DFT results

Q: What does optB88-vdW//r²SCAN+rVV10 give for the reaction Mo(NtBu)2(NMe2)2 → Mo(NtBu)(NMe2)2* + NtBu* (Mo(NtBu)2(NMe2)2 = bis(tert-butylimido)bis(dimethylamido)molybdenum) at a full inhibitor layer of aniline (bound by aniline → C6H6N* + ½ H2; 2.0 per nm²) on W (110), bare (surface cell area 1.48 nm²) (remark: not checked against measurements)?
A: The reaction energy (from the separated reactants to the adsorbed products) is -1.17 eV.

Task: estimate the rev-vdW-DF2 result for release of N,N'-dimethylacetamidinate from adsorbed Al(Me-amd)(CH3) as Me-amd*, leaving Al(CH3)*, on Al/Co-terminated CoAl(110) (Me-amd: N,N'-dimethylacetamidinate) (remark: this method puts whole depositions too far uphill).
Answer: reaction energy (each species adsorbed separately) -0.24 eV

Task: estimate the r²SCAN+rVV10//rev-vdW-DF2 result for CH(ads) → C(ads) + H(ads) over Si-terminated NbSi2 (10-12) (remark: not checked against measurements).
Answer: reaction energy (each species adsorbed separately) 0.68 eV

Q: What does HSE06-D3(BJ)//r²SCAN+rVV10 give for the reaction MoO2Cl* + H2 → MoHO2* + HCl on amorphous HfO2 with 6.7 OH per nm², carrying the product of O-H* + MoO2Cl2 → O-MoO2Cl* + HCl (1.19 nm² cell) (remark: not checked against measurements; one patch of a glass that a learned potential made; the gaseous product is hardly bound there)?
A: The reaction energy (from the separated reactants to the adsorbed products) is 1.21 eV.

Task: estimate the RPBE//rev-vdW-DF2 result for the elementary step cyclo[C(CH(CH3)2)CH2CH2CH(CH3)CHCH]* -> cyclo[C(CH(CH3)2)CH2CH2C(CH3)CHCH]* + H* on the Ru(10-11) surface (remark: not checked against measurements).
Answer: reaction energy (each species adsorbed separately) -0.32 eV

Task: estimate the rev-vdW-DF2//r²SCAN+rVV10 result for the reaction Ru(chd)(CO)3 → Ru(chd)(CO)2* + CO (Ru(chd)(CO)3 = tricarbonyl(1,3-cyclohexadiene)ruthenium) at a full inhibitor layer of bis(dimethylamino)dimethylsilane (bound by SiMe2(NMe2)2 + H* → SiC4H12N* + C2H7N; 0.7 per nm²) on methylated amorphous SiO2 with 2.8 × 10¹⁴ Si-CH3/cm² and 1.4 × 10¹⁴ OH/cm² (SiOCH model) (surface cell area 1.45 nm²) (remark: not checked against measurements; one patch of a glass that a learned potential made; the slab may have a lower form).
Answer: reaction energy (from the separated reactants to the separated products) 1.59 eV

Q: What does optB88-vdW//r²SCAN+rVV10 give for the reaction O-H* + Ru(EtCp)2 → O-Ru(EtCp)* + EtCpH (Ru(EtCp)2 = bis(ethylcyclopentadienyl)ruthenium) at a full inhibitor layer of acetylacetone (enol) (bound by Hacac + OH* → C5H7O2* + H2O; 3.6 per nm²), less one molecule per cell, on non-crystalline Al2O3 with 7.2 surface OH groups per square nanometer (surface cell area 1.11 nm²) (remark: not checked against measurements; one patch of a glass that a learned potential made; the separated products may be too high; the slab has a lower form)?
A: The reaction energy (from the separated reactants to the separated products) is 2.42 eV.

Q: What does RPBE//rev-vdW-DF2 give for the surface reaction Co(CH3C(O)CHC(CH2)O)(ads) → Co(ads) + CH3C(O)CHC(CH2)O(ads) on CoSi2(111) (Si termination) (remark: this method puts whole depositions too far uphill)?
A: The reaction energy (each species adsorbed separately) is -0.23 eV.